| Crystal | Space group | expt. | Method | Remark | Formation energy [eV per atom] |
|---|---|---|---|---|---|
| Al1 As3 Ga3 N1 | Pm | - | PET-MAD-S 1.6 (machine-learned potential) | - | -0.39 |
| Pb3 S3 Se1 Sn1 | Pmmm | - | r²SCAN+rVV10 | doubtful: it includes the strain energy of another functional's geometry | -0.64 |
| C1 N1 Nb1 Ti1 | I-4m2 | - | r2SCAN meta-GGA | - | -1.24 |
| F6 Mn1 Sn1 | R-3 | - | DFT (PBEsol) | not the ground state | -2.43 |
| Ge1 O2 | Pnma | Ge1 O2 (amorphous): formation enthalpy -129.08 kcal/mol | r²SCAN+rVV10 | - | -1.83 |
| Au1 Ni1 Sr1 Zn1 | R3m | - | HSE06 hybrid DFT | doubtful: it includes the strain energy of another functional's geometry | -0.27 |
| WRuIrCu | Pmmm | - | DFT (PBEsol) | - | 0.06 |
| Be1 Mn2 O8 | P-3m1 | - | r²SCAN+D3(BJ) | - | -1.32 |